Computed values

| Crystal | System | Functional | Remark | Oxygen-17 quadrupolar coupling C_Q [MHz] |
|---|---|---|---|---|
| amorphous InGaZnO4 quenched at 270 K/ps | O atom (bonded to 2 In and 1 Ga; 2.98 Å from the defect) at an O vacancy holding two H (charge 0; as two H on metals; the missing O was bonded to 2 In, 1 Ga and 1 Zn; nearest metals Ga at 1.8 Å, In at 2.2 Å, In at 2.3 Å, Zn at 2.3 Å and In at 3.6 Å) | LAK on r2SCAN geometries | such values missed their lab check; a learned potential made the glass | 4.74 |